Formula, Symmetry, Method, Result
B2 PdLi, -, DFT-HSE06, electronic density of states near the Fermi level (within about 0.2 eV) 0.181 states/eV per atom; average electron speed at the Fermi level 12.25 10⁵ m/s
Ta2VCo2Cu, C2/m, DFT-HSE06, calculated electronic band gap 0.00 eV
monoclinic HfTiTe6, "Pm, monoclinic", OFR2, electronic density of states near the Fermi level (within about 0.2 eV) 0.323 states/eV per atom
trigonal Ba3Al3Ge2SbO14, "P321, trigonal", DFT-PBEsol, minimum optical phonon frequency ω_min at the Γ point (imaginary modes negative) 81.81 cm⁻¹; average high-frequency dielectric constant 3.412; zero-frequency electronic refractive index (directional average) 1.847; birefringence Δn (ne − no) -0.002